Fe4PtCo3 (C2/m); PBEsol; formation energy 0.00 eV/atom
LiLa2FeO6 (R-3); LDA+U (remark: not the ground state); magnetic moment 0.30 μB/atom
Sr2LiPd4Sb3 (P-4m2); revTPSS (remark: doubtful: it includes the strain energy of another functional's geometry); formation energy -0.77 eV/atom
Ti4RuFe3 (P4/mmm); PBEsol; density of states within about 0.4 eV of the Fermi level 0.498 states/eV per atom
BaCdCu2P2 (P-3m1); rSCAN; calculated band gap 0.00 eV
MgZn3Se3Te (Amm2); PBEsol+D3(BJ); electron effective mass 0.11 m_e
TiAu4 (I4/m); vdW-DF3-opt1; density of states within about 0.2 eV of the Fermi level 0.717 states/eV per atom
HfTiPd2Ni2Al2 (Pmn2_1), (001) in-plane biaxial strain of -1%; r2SCAN; longest distance from Al to its first shell of neighbours 3.126 Å; strain normal to the (001) plane 1.622 %